DFT results

Task: estimate the LAK on r²SCAN geometries result for a Ga atom (neighbours O at 1.75, 1.77 and 1.79 Å; nearest metal Zn at 3.19 Å; 2.48 Å from the defect) at an O vacancy (charge +2; the missing O was bonded to 2 In and 1 Ga; nearest metals In at 2.4 Å, Ga at 2.5 Å, In at 2.6 Å, Ga at 3.2 Å and In at 3.4 Å) in low-density non-crystalline InGaZnO4 (mass density 5.24 g/cm³) (remark: such values missed their lab check; a learned potential made the glass).
Answer: quadrupole coupling C_Q of ⁷¹Ga 61.9 MHz and field-gradient asymmetry η 0.32